Simulation summary

DFT-PBE gives a neutral Nb vacancy in ZrNb2TaSi8 (C222) (36-atom cell) a density of states within about 0.4 eV of the Fermi level of 0.303 states/eV per atom.

DFT-PBEsol gives substitutional Sb on the Nb site (Sb_Nb) in NbWSe4 (niobium tungsten selenide) (P-6m2) (on 1 of 4 sublattice sites) a density of states within about 0.4 eV of the Fermi level of 0.293 states/eV per atom.

r2SCAN+rVV10 predicts that rutile iridium oxide (at a (001) biaxial strain of +0.75%) has a density of states within about 0.4 eV of the Fermi level of 0.474 states/eV per atom.

DFT (r2SCAN) gives neutral antisite Ru on the Mg sublattice (Ru_Mg) in MgRuSn4 intermetallic (I4/mcm) (supercell size: 24 atoms) a density of states within about 0.4 eV of the Fermi level of 0.292 states/eV per atom.

SCAN predicts that MgCu2 intermetallic (Fd-3m) has a density of states within about 0.4 eV of the Fermi level of 0.373 states/eV per atom.

r2SCAN+rVV10 gives breithauptite (nickel antimonide) (P63/mmc) a density of states within about 0.4 eV of the Fermi level of 0.474 states/eV per atom.

DFT-PBE gives Ni2Pt2GeSi3 (Pm) a density of states within about 0.4 eV of the Fermi level of 0.315 states/eV per atom and an energy of mixing from Ni4GeSi3 and Pt4GeSi3 in the Pm structure of 6.247 meV/atom.

DFT (r2SCAN) predicts that Sc substituting for Hf in Hf2Ag (I4/mmm) (5.56% Sc) has a density of states within about 0.4 eV of the Fermi level of 0.432 states/eV per atom.

DFT (r2SCAN) gives V2RhCoGe2 (vanadium rhodium cobalt germanide) (Pmn21) a density of states within about 0.4 eV of the Fermi level of 0.797 states/eV per atom.

DFT (r2SCAN) gives ordered W0.375Mo0.625 (Pmmm) a density of states within about 0.4 eV of the Fermi level of 0.524 states/eV per atom.

DFT-PBEsol gives substitutional Zn on the Ga site (Zn_Ga) in Pd5GaAs (palladium gallium arsenide) (P4/mmm) (on 1 of 4 sublattice sites) a density of states within about 0.4 eV of the Fermi level of 0.212 states/eV per atom.

DFT-PBEsol predicts that substitutional C on the N site (C_N) (site 4 of 5) in Ta2CrV2N5 (tantalum chromium vanadium nitride) (P3m1) (with 6.67% carbon) has a density of states within about 0.4 eV of the Fermi level of 0.354 states/eV per atom.

DFT (r2SCAN) gives a neutral Hf vacancy in HfZr2CN2 (P3m1) (24-atom cell) a density of states within about 0.4 eV of the Fermi level of 0.177 states/eV per atom.

DFT (r2SCAN) gives a neutral vacancy on the Ge sublattice (V_Ge) in WGeSi (I4mm) (supercell size: 27 atoms) a density of states within about 0.4 eV of the Fermi level of 0.335 states/eV per atom.

SCAN predicts that Nb3Te4 (niobium telluride) (P63/m) has a density of states within about 0.4 eV of the Fermi level of 0.392 states/eV per atom.

DFT-PBEsol gives a neutral vacancy on the Ti sublattice (V_Ti) in TiZnTe4 (titanium zinc telluride) (P2/m) (supercell size: 24 atoms) a density of states within about 0.4 eV of the Fermi level of 0.499 states/eV per atom.

DFT-PBE gives Zr2CSi (Pmc21) a density of states within about 0.4 eV of the Fermi level of 0.306 states/eV per atom.

DFT-PBE gives Sn2CGe (R3m) a density of states within about 0.4 eV of the Fermi level of 0.186 states/eV per atom.

DFT-PBEsol predicts that Ir substituting for Ru in RuO2 (P42/mnm) (1 in 8) has a density of states within about 0.4 eV of the Fermi level of 0.595 states/eV per atom.

vdW-DF predicts that substitutional B on the C site (B_C) (site 1 of 2) in HfMoC (hafnium molybdenum carbide) (P31m) (on 1 of 9 sublattice sites) has a density of states within about 0.4 eV of the Fermi level of 0.542 states/eV per atom.

DFT (LDA) gives Hf3ZrTi2N6 (hafnium zirconium titanium nitride) (P2/m) a density of states within about 0.4 eV of the Fermi level of 0.359 states/eV per atom.

rVV10 predicts that substitutional Nb on the Cr site (Nb_Cr) in WCr2P3 (tungsten chromium phosphide) (P-6m2) (on 1 of 8 sublattice sites) has a density of states within about 0.4 eV of the Fermi level of 0.544 states/eV per atom.

DFT-PBE gives a neutral vacancy on the Zr sublattice (V_Zr) in TiP-type zirconium monoarsenide (supercell size: 32 atoms) a density of states within about 0.4 eV of the Fermi level of 0.410 states/eV per atom.

DFT-PBE predicts that Fe substituting for Rh in RhCuAl2 (P4/mmm) (25% Fe) has a density of states within about 0.4 eV of the Fermi level of 0.366 states/eV per atom, a spin polarisation near the Fermi level of 1.79 %, a net spin moment of the cell of 0.199 μB and a largest spin moment on one atom of 0.253 μB.

DFT-PBE predicts that TaTi3Si2Ge2 (Pmmm) has a density of states within about 0.4 eV of the Fermi level of 0.600 states/eV per atom.

DFT (LDA) predicts that Al8N5P3 (P3m1) has a density of states within about 0.4 eV of the Fermi level of 0.070 states/eV per atom.

DFT (r2SCAN) gives Sn substituting for Al (next to 8 Al and 4 Mo) in NbMoAl6 (P4/mmm) (1 in 24) a density of states within about 0.4 eV of the Fermi level of 0.356 states/eV per atom.

DFT-PBEsol gives substitutional Pb on the Ag site (Pb_Ag) in CoAgAl intermetallic (P3m1) (on 1 of 9 sublattice sites) a density of states within about 0.4 eV of the Fermi level of 0.781 states/eV per atom, a spin polarisation near the Fermi level of -35.82 %, a net spin moment of the cell of 8.059 μB and a largest spin moment on one atom of 1.101 μB.

DFT (LDA) predicts that a neutral vacancy on the N sublattice (V_N) in anti-rutile dititanium nitride (supercell size: 24 atoms) has a density of states within about 0.4 eV of the Fermi level of 0.625 states/eV per atom.

rev-vdW-DF2 predicts that a neutral vacancy on the Mo sublattice (V_Mo) (site 1 of 2) in NbWMo2Se8 (niobium tungsten molybdenum selenide) (Pmm2) (supercell size: 24 atoms) has a density of states within about 0.4 eV of the Fermi level of 0.620 states/eV per atom.

optB88-vdW predicts that substitutional Zr on the Hf site (Zr_Hf) (next to 4 C and 2 N) in TiHfCN (P4mm) (with 12.5% zirconium) has a density of states within about 0.4 eV of the Fermi level of 0.262 states/eV per atom.

WC predicts that FeCoAl2 intermetallic (Fm-3m) (remark: doubtful) has a density of states within about 0.4 eV of the Fermi level of 0.747 states/eV per atom.